Computed values

Within RPBE, N diffusion along the (10-11)[1-210] symmetric tilt grain boundary in hcp Ru (remark: the same calculation in r2SCAN missed its lab check) is found to have a relative energy of substitutional N, referenced to the most stable N state there of 0.96 eV and an interstitial nitrogen energy relative to the most stable nitrogen state there of 0.00 eV.
N diffusion along the symmetrical [1-10] tilt boundary (Σ = 3, (111) boundary plane) in face-centred cubic Rh was studied in PBEsol (remark: the same calculation in r2SCAN missed its lab check), where its relative energy of substitutional N, referenced to the most stable N state there equals 1.04 eV and its interstitial nitrogen energy relative to the most stable nitrogen state there equals 0.00 eV.
N diffusion in bulk bcc Mo was studied in r2SCAN (remark: this method missed its lab check), where its relative energy of substitutional N, referenced to the most stable N state there equals 1.05 eV and its interstitial nitrogen energy relative to the most stable nitrogen state there equals 0.00 eV.